Formula & Space group & Case & Theory & Result & measured \\
\hline
ZnBa$_{2}$S$_{3}$ & Pnma, orthorhombic & - & r²SCAN & density ρ 4.49 g/cc; energy above the convex hull of competing phases -15 meV/atom; cohesive energy E$_{c}$ 4.35 eV per atom & density = 4.5 g/cm³ (orthorhombic, experimental) \\
CuNaO$_{2}$ & Cmcm, orthorhombic & temperature: 300 & r2SCAN+U & c-axis lattice thermal conductivity at 300 K from the Boltzmann transport equation with r2SCAN+U 6.67 W/(m K) & - \\
PdBaO$_{3}$ & P6$_{3}$cm, hexagonal & - & HSE & theoretical band-gap energy 3.43 eV & - \\
In$_{3}$NaRb$_{2}$Te$_{6}$ & Fmmm, orthorhombic & - & r2SCAN+rVV10 & net spin moment 0.00 μB per atom & - \\